According to r²SCAN with HSE06 band edges, a F substitutional on Se (FSe) in sphalerite ZnSe (at the chemical-potential limit giving the lowest formation energy, Δμ(F) = -3.9 eV, Δμ(Se) = -1.7 eV (elemental references)) (remark: not checked against measurements) has a formation energy with Fermi level at valence band top (charge +1) of -0.12 eV, a formation energy with Fermi level at valence band top (charge -1) of 3.83 eV and a formation energy with Fermi level in mid gap of 1.09 eV.
According to r²SCAN+rVV10 with HSE06 band edges, a Si substitutional on Cd (SiCd) in wurtzite CdS (at the chemical-potential limit giving the lowest formation energy, Δμ(Si) = 0 eV, Δμ(Cd) = -0.29 eV (elemental references)) (remark: not checked against measurements) has a formation energy with Fermi level at valence band top (charge +2) of -2.00 eV and a formation energy with Fermi level in mid gap of 0.23 eV.
According to r²SCAN with HSE06 band edges, a Hf substitutional on Sc (HfSc) in cubic Sc2O3 (#206) (24d Wyckoff site, 6 O neighbors at an average of 2.12 Å, most favourable growth conditions, Δμ_Hf = -0.06 eV and Δμ_Sc = -1.15 eV relative to the elemental phases) (remark: not checked against measurements) has a formation energy with Fermi level at valence band top (charge +1) of -4.51 eV and a formation energy with Fermi level in mid gap of -1.66 eV.
According to r²SCAN with HSE06 band edges, C on Si's site in alpha-quartz SiO2 (P3221) (in the growth that favours it most, with chemical potentials relative to the elements of -1.89 eV for C and -6.86 eV for Si) (remark: not checked against measurements) has a formation energy with Fermi level at valence band top (charge +2) of 0.63 eV, a formation energy with Fermi level at valence band top (charge 0) of 2.08 eV, a formation energy with Fermi level at valence band top (charge -1) of 9.80 eV, a formation energy with Fermi level at valence band top (charge -2) of 16.57 eV and a formation energy with Fermi level in mid gap of 2.08 eV.
According to r²SCAN+rVV10 with HSE06 band edges, the Ru interstitial (Ru_i) in monoclinic As2Se3 (#14) (optimal growth conditions for doping, Ru at -1.39 eV on a chemical-potential scale where the pure element is 0) (remark: a lower state may be missing; not checked against measurements) has a formation energy with Fermi level at valence band top (charge +3) of 1.01 eV, a formation energy with Fermi level at valence band top (charge +2) of 0.66 eV, a formation energy with Fermi level at valence band top (charge +1) of 1.54 eV, a formation energy with Fermi level at valence band top (charge 0) of 2.53 eV, a formation energy with Fermi level at valence band top (charge -1) of 3.74 eV and a formation energy with Fermi level at valence band top (charge -2) of 5.05 eV.
At the hybrid DFT (HSE06) level, Gd on Si's site in ZrSiO4 (I41/amd) (with the pure elements as reservoirs) (remark: the guest's 4f shell is frozen; not checked against measurements) shows a formation energy with Fermi level at valence band top (charge -1) of 6.80 eV.
According to r²SCAN+rVV10 with HSE06 band edges, a Co substitutional on In (CoIn) in InSb-I (at the chemical-potential limit giving the lowest formation energy, Δμ(Co) = 0 eV, Δμ(In) = -0.2 eV (elemental references)) (remark: an unsure finite-size correction; not checked against measurements) has a formation energy with Fermi level at valence band top (charge -1) of 1.68 eV, a formation energy with Fermi level at valence band top (charge -2) of 2.54 eV and a formation energy with Fermi level in mid gap of 1.50 eV.
At the r²SCAN with HSE06 band edges level, the Ag interstitial (Ag_i) in ferroelectric orthorhombic HfO2 (optimal growth conditions for doping, Ag at 0 eV on a chemical-potential scale where the pure element is 0) (remark: a lower state may be missing; not checked against measurements) shows a formation energy with Fermi level at valence band top (charge +3) of 0.88 eV, a formation energy with Fermi level at valence band top (charge +2) of 1.75 eV, a formation energy with Fermi level at valence band top (charge +1) of 3.14 eV, a formation energy with Fermi level at valence band top (charge 0) of 7.70 eV, a formation energy with Fermi level at valence band top (charge -1) of 11.82 eV and a formation energy with Fermi level in mid gap of 6.18 eV.
According to r²SCAN+rVV10 with HSE06 band edges + a hydrogenic model with r²SCAN's band mass, a Sb substitutional on Cd (SbCd) in wurtzite CdSe (#186) (at the chemical-potential limit giving the lowest formation energy, Δμ(Sb) = 0 eV, Δμ(Cd) = -0.97 eV (elemental references)) (remark: not checked against measurements) has a formation energy with Fermi level at valence band top (charge 0) of 1.58 eV.
At the r²SCAN with HSE06 band edges level, a Li substitutional on Ca (LiCa) in alpha-CaF2 (at the chemical-potential limit giving the lowest formation energy, Δμ(Li) = -5.26 eV, Δμ(Ca) = -10.54 eV (elemental references)) (remark: not checked against measurements) shows a formation energy with Fermi level at valence band top (charge +1) of 1.98 eV, a formation energy with Fermi level at valence band top (charge 0) of 2.48 eV, a formation energy with Fermi level at valence band top (charge -1) of 3.96 eV and a formation energy with Fermi level in mid gap of -0.76 eV.
According to r²SCAN with HSE06 band edges, N on a lattice site (NC) in cubic C (#227) (at the chemical-potential limit giving the lowest formation energy, Δμ(N) = -1.03 eV, Δμ(C) = 0.12 eV (elemental references)) (remark: not checked against measurements) has a formation energy with Fermi level at valence band top (charge +1) of 1.53 eV, a formation energy with Fermi level at valence band top (charge 0) of 4.91 eV, a formation energy with Fermi level at valence band top (charge -1) of 9.51 eV and a formation energy with Fermi level in mid gap of 4.18 eV.
According to r²SCAN with HSE06 band edges, Na on Y's site in rhombohedral YOF (R-3m) (in the growth that favours it most, with chemical potentials relative to the elements of -2.4 eV for Na and -8.04 eV for Y) (remark: not checked against measurements) has a formation energy with Fermi level at valence band top (charge 0) of 3.67 eV, a formation energy with Fermi level at valence band top (charge -1) of 5.26 eV, a formation energy with Fermi level at valence band top (charge -2) of 6.97 eV and a formation energy with Fermi level in mid gap of 0.33 eV.
At the r²SCAN with HSE06 band edges level, a Sc substitutional on C (ScC) in 3C-SiC (#216) (at the chemical-potential limit giving the lowest formation energy, Δμ(Sc) = -1.22 eV, Δμ(C) = -0.06 eV (elemental references)) (remark: not converged with the cell's size; not checked against measurements) shows a formation energy with Fermi level at valence band top (charge +2) of 6.38 eV, a formation energy with Fermi level at valence band top (charge +1) of 7.52 eV and a formation energy with Fermi level in mid gap of 8.61 eV.
At the r²SCAN+rVV10 with HSE06 band edges level, interstitial Ar in h-BN (P63/mmc) (in the growth that favours it most, with chemical potentials relative to the elements of 0 eV for Ar) (remark: a lower state may be missing; not converged with the cell's size; not checked against measurements) shows a formation energy with Fermi level at valence band top (charge 0) of 3.83 eV and a formation energy with Fermi level in mid gap of 3.83 eV.
According to r²SCAN with HSE06 band edges, Pd on Si's site in Si2ON2 (Cmc21) (in the growth that favours it most, with chemical potentials relative to the elements of -0.25 eV for Pd and -1.69 eV for Si) (remark: not converged with the cell's size; not checked against measurements) has a formation energy with Fermi level at valence band top (charge +2) of 7.01 eV, a formation energy with Fermi level at valence band top (charge +1) of 7.04 eV, a formation energy with Fermi level at valence band top (charge 0) of 8.12 eV, a formation energy with Fermi level at valence band top (charge -1) of 10.23 eV, a formation energy with Fermi level at valence band top (charge -2) of 14.09 eV and a formation energy with Fermi level in mid gap of 6.93 eV.
At the r²SCAN with HSE06 band edges level, Mo on Nb's site in ferroelectric LiNbO3 (R3c) (in the growth that favours it most, with chemical potentials relative to the elements of -0.58 eV for Mo and -3.27 eV for Nb) (remark: not checked against measurements) shows a formation energy with Fermi level at valence band top (charge +1) of -3.04 eV, a formation energy with Fermi level at valence band top (charge 0) of 0.69 eV, a formation energy with Fermi level at valence band top (charge -1) of 4.59 eV, a formation energy with Fermi level at valence band top (charge -2) of 8.65 eV and a formation energy with Fermi level in mid gap of -0.52 eV.